First-principles data

With r2SCAN+rVV10, we obtain for CrSiTe3 (R-3) an averaged Cr self-IFC of 131 N/m, an averaged Si self-IFC of 213 N/m and an averaged Te self-IFC of 111 N/m.
Calculations on Ca2Bi (I4/mmm) with r2SCAN+rVV10 yield an averaged Ca self-IFC of 56 N/m and an averaged Bi self-IFC of 64 N/m.
With r2SCAN+U, we obtain for LiMnO2 (Pmmn) an averaged Li self-IFC of 47 N/m, an averaged Mn self-IFC of 342 N/m and an averaged O self-IFC of 194 N/m.
With r²SCAN, we obtain for MgSiAsP (Cc) an averaged Mg self-IFC of 96 N/m, an averaged Si self-IFC of 225 N/m, an averaged As self-IFC of 168 N/m and an averaged P self-IFC of 185 N/m.
Calculations on BaYAuTe3 (P2_1/m) with r2SCAN+rVV10 yield an averaged Ba self-IFC of 62 N/m, an averaged Y self-IFC of 98 N/m, an averaged Au self-IFC of 31 N/m and an averaged Te self-IFC of 83 N/m.
With r²SCAN, we obtain for ZnMnGa4S8 (C2) an averaged Zn self-IFC of 102 N/m, an averaged Mn self-IFC of 119 N/m, an averaged Ga self-IFC of 185 N/m and an averaged S self-IFC of 152 N/m.
Calculations on Cu4ZnFeGe2S8 (Amm2) with r²SCAN yield an averaged Cu self-IFC of 71 N/m, an averaged Zn self-IFC of 100 N/m, an averaged Fe self-IFC of 128 N/m, an averaged Ge self-IFC of 224 N/m and an averaged S self-IFC of 158 N/m.
Calculations on MgZnSe2 (Cm) with r2SCAN+rVV10 yield an averaged Mg self-IFC of 104 N/m, an averaged Zn self-IFC of 97 N/m and an averaged Se self-IFC of 128 N/m.